{"compound": "clean Cu(111)", "system": "ordered monolayer of the thiol C11H24S (R-SH → RS* + ½ H2, R = undecyl), grafting density 5.21 molecules/nm², 2 per simulation cell", "method": "BEEF-vdW on rev-vdW-DF2 geometries", "remark": "not checked against measurements", "work function of the uncoated surface [eV]": 4.99}
{"compound": "orthorhombic disilicon dinitride oxide", "space_group": "No. 36", "system": "H–H complex (H_{i}–H_{i}), charge +1, spin 1/2, about C1 symmetry, nucleus: O with 2 Si at 1.62 to 1.63 Å, 2.42 Å from the atom with the most spin", "method": "hybrid DFT (HSE06)", "remark": "this charge is never the stable one", "principal ¹⁷O hyperfine value (smallest in size) [MHz]": -12.3, "principal ¹⁷O hyperfine value (middle in size) [MHz]": -12.3, "principal ¹⁷O hyperfine value (largest in size) [MHz]": -24.4, "core-polarization part of the isotropic ¹⁷O hyperfine coupling [MHz]": 2.80}
{"compound": "wurtzite gallium nitride", "system": "Fe–vacancy complex (FeGa–VN), S = 5/2 center, net charge +3, symmetry ~C3v", "method": "PBEsol on HSE06 geometries", "net spin on all the Fe atoms [electrons]": 3.74, "net spin on all the Ga atoms [electrons]": 0.18, "net spin on all the N atoms [electrons]": 1.07}
{"compound": "oxygen vacancy in low-density amorphous InGaZnO4 (5.53 g/cm³)", "system": "S3 (168-atom structural model)", "method": "HSE06 (relaxed in HSE06)", "remark": "a learned potential made the glass; not checked against measurements; the RPA puts such levels lower in energy", "transition level below conduction band (+2/0, between each charge's most stable site) [eV]": -0.03}
{"compound": "4H-SiC", "space_group": "P63mc", "system": "Ag on C's site, on the 2b site with 4 Si neighbours at a mean 1.88 Å", "method": "hybrid DFT (HSE06)", "remark": "a further charge may be stable", "highest stable charge [e]": 3, "lowest stable charge [e]": -1}
{"compound": "(111) surface of cubic bixbyite Y2O3, initially clean, following adsorption of 1.5 HF nm⁻²", "system": "removal of one surface atom as H2O(g), 1.94 nm² slab cell", "method": "rev-vdW-DF2//r²SCAN+rVV10", "remark": "not checked against measurements; an upper bound", "removal energy (at the easiest site found, with any ligands taken from the surface) [eV]": 3.11}
{"compound": "SiClF3* → SiF3* + Cl* on Co/Si-terminated CoSi(100)", "method": "RPBE//rev-vdW-DF2", "remark": "not checked against measurements", "reaction energy (each species adsorbed separately) [eV]": -0.91}
{"compound": "clean Ru(0001)", "system": "reaction MoO2Cl2 → MoOCl2* + O* at a full inhibitor layer of pyridine (bound by pyridine → pyridine*; 2.5 per nm²), in-plane cell area 1.57 nm²", "method": "rev-vdW-DF2//r²SCAN+rVV10", "remark": "not checked against measurements", "transition-state energy (relative to the separated reactants) [eV]": -0.06, "activation barrier (from the adsorbed state) [eV]": 1.80, "shift of the transition-state energy by the inhibitor (inhibited less uninhibited surface, each at its best site) [eV]": 2.46, "reaction energy (from the separated reactants to the adsorbed products) [eV]": -1.01}
{"compound": "TaN", "space_group": "P-6m2", "system": "free-standing 0.46 nm diameter [10-10] nanowire, 8 atoms per repeat, as Ta4N4", "method": "DFT (r2SCAN)", "remark": "partly reconstructed from the ideal cut", "density of states at the Fermi level (broadened, with the Fermi level inside its gap) [states/(eV atom)]": 0.000}
{"compound": "stack of α-In2Se3 (fourfold side down), α-In2Se3 (fourfold side up) and α-In2Se3 (fourfold side down) (bottom to top) in AbBcA CbAaC BcCaB stacking", "system": "bottom-up stacking notation, uppercase anions", "method": "r²SCAN+rVV10", "remark": "not checked against measurements", "share of the conduction band minimum on layer 2 from the bottom [%]": 46, "share of the conduction band minimum on layer 3 from the bottom [%]": 39}
{"compound": "Re", "space_group": "P63/mmc", "system": "Zn on Re's site at the I2 stacking fault on (0001)", "method": "DFT (r2SCAN)", "Bader charge of Zn (on the site nearest the fault plane) [e]": 0.17, "distance from Zn to its nearest atom (on the site nearest the fault plane) [Å]": 2.761, "Bader charge of Zn (far from the fault) [e]": 0.11, "distance from Zn to its nearest atom (far from the fault) [Å]": 2.737, "relaxation volume (far from the fault) [Å³]": -1.1}
{"compound": "the aqueous conversion of C5H8O2 (singlet, protonated at C) to C5H8O2 (singlet, closed by a hydrogen bond from an acidic OH to another of its oxygens, protonated at carbonyl O)", "system": "ligand, in any protonation state: acetylacetonate", "method": "PBE0-D3(BJ)/SMD//B3LYP-D4 with no outer waters", "remark": "not checked against measurements", "standard Gibbs energy change at 25 °C [kJ/mol]": -8.3}
{"compound": "low quartz (silica)", "system": "Hf–vacancy complex (HfSi–VSi), charge 0, atom: Hf with 6 O at 1.89 to 2.77 Å, part of the defect", "method": "DFT (r2SCAN)", "Bader charge of Hf (ground state) [e]": 2.65}
{"compound": "cubic silicon", "space_group": "No. 227", "system": "Sc_Si at the ISF on the (111) plane, defect charge of -1", "method": "HSE06 on r²SCAN geometries (VASP)", "remark": "not checked against measurements", "segregation energy (on the site nearest the fault plane, negative if bound) [eV]": -0.154}
{"compound": "second intermediate (IM2) in the aqueous-phase, NH3-promoted hydrolysis of the Si-N bond of silicon nitride modeled as the cluster Si(NHSiH3)2(OH)-NHSiH3", "system": "3 further explicit waters, etchant at 1 mol/L, associative path; at this point: adduct", "method": "B3LYP-D4/C-PCM", "Si-N distance (bond to the leaving group) [Å]": 1.777}
{"compound": "Na/GaS monolayer with one upper-face S monovacancy (one Na atom, no substrate)", "system": "landing site when arriving from above, periodic 63-atom sheet", "method": "HSE06+rVV10 on r²SCAN+rVV10 geometries", "highest filled level relative to the vacuum (on the atom's side) [eV]": -4.31, "lowest empty level relative to the vacuum (on the atom's side) [eV]": -3.41}
{"compound": "solid Sc(C7H9O2)3 (C7H9O2 has SMILES CC(=O)C1=C([O-])CCC1)", "system": "molecular solid, P21/c, 4 f.u. per primitive cell, assumed isostructural with the aluminum analogue", "method": "rev-vdW-DF2", "density [g/cm³]": 1.414, "lattice constant along the unique axis [Å]": 15.624}
{"compound": "Al2O3 in non-crystalline form", "system": "reaction Al-O + H2S → Al-SH + H-O of one molecule with one Al-O bond, activated complex at one 1.77 Å bond selected for a low-lying TS, attacked Al centre with 4 O ligands, departing O linked to 3 Al at 91° and 138° to that bond", "method": "r²SCAN+rVV10", "remark": "a learned potential made the glass; other bonds change too; the attacked bond doesn't fully break", "Bader charge of the attacked Al [e]": 2.49, "Bader charge of the leaving O [e]": -1.56, "Bader charge of the molecule's S [e]": -0.55, "Bader charge of the transferred H [e]": 0.42}
{"compound": "homogeneous gas reaction in which Pt(CH3)2 oxidatively adds H2O to afford PtH(CH3)2(OH)", "method": "PBE0-D3(BJ)//ωB97X-D3(BJ)", "remark": "the same calculation in ωB97M-V missed its lab check on transition metals' reaction enthalpies", "reaction enthalpy at 298 K [kJ/mol]": 6.4}
{"compound": "gas-phase reaction Hf(CH3)2Cp2 → Hf(CH2)Cp2 + CH4", "method": "RPBE//PBE0-D3(BJ)", "remark": "the same calculation in ωB97M-V missed its lab check on main-group barriers", "activation enthalpy at 298 K (one step) [kJ/mol]": 157.5}
{"compound": "interstitial fluorine in a monoclinic HfO2(010) stack between TiN(001) electrodes, enriched by 7.5 O per nm²", "system": "0.6 Å from the terminating plane of the electrode at interface 1, density per area 9.4×10¹³ cm⁻²", "method": "hybrid DFT (HSE06)", "remark": "one site in one model; includes a wider rearrangement of the stack; only its sign was checked against measurements", "shift of the electron barrier (positive if the effective work function rises) [eV]": 0.20}
{"compound": "polar orthorhombic (Pca21) Hf0.5Zr0.5O2 with Sc on 6.25% of the cation sites and compensating vacancies on 1.56% of the O sites", "system": "(001) film with ε_xx = ε_yy = -3% in the film plane, one Hf15Zr15Sc2O63 SQS supercell, homogeneous reversal, former spacer layers carrying the polarization afterwards and former polar layers acting as spacers", "method": "r²SCAN+rVV10", "remark": "this method missed its lab check; real films switch at far lower fields", "intrinsic coercive field from the path's steepest slope (forward) [MV/cm]": 11.8, "intrinsic coercive field from the path's steepest slope (backward) [MV/cm]": 11.8}
{"compound": "amorphous Ta2O5 (OH density 4.7 nm⁻²) bearing the surface product of Mo(CO)6 → Mo(CO)5* + CO", "system": "reaction Mo(CO)5* + H2 → Mo(CO)4(H2)* + CO, in-plane cell area 1.27 nm²", "method": "optB88-vdW//r²SCAN+rVV10", "remark": "not checked against measurements; one patch of a glass that a learned potential made; the adsorbed and transition states count from slightly different forms of the surface; the ligand could probably leave far faster unaided; the reference surface relaxed to a lower form; the saddle may be that of another motion; the slab has a lower form", "activation barrier (from the adsorbed state) [eV]": 1.07}
{"compound": "amorphous indium gallium zinc oxide with an atomic ratio of In:Ga:Zn = 3:1:2", "system": "In atom (neighbours O at 2.11, 2.14, 2.15, 2.18 and 2.20 Å; nearest metal In at 3.13 Å; 2.02 Å from the defect) at an O vacancy (charge +1; the missing O was bonded to 3 In; nearest metals In at 2.0 Å, In at 2.0 Å, In at 2.2 Å, Ga at 3.5 Å and Zn at 3.7 Å)", "method": "DFT (r2SCAN)", "remark": "not checked against measurements; a learned potential made the glass; this method's Ga and In couplings were 30 to 70% too small in two measured radicals; the isotropic part lacks core polarization; this form is never the stable one in HSE06", "isotropic ¹¹⁵In hyperfine coupling [MHz]": 803, "principal ¹¹⁵In hyperfine value (smallest in size) [MHz]": 768, "principal ¹¹⁵In hyperfine value (middle in size) [MHz]": 772, "principal ¹¹⁵In hyperfine value (largest in size) [MHz]": 869}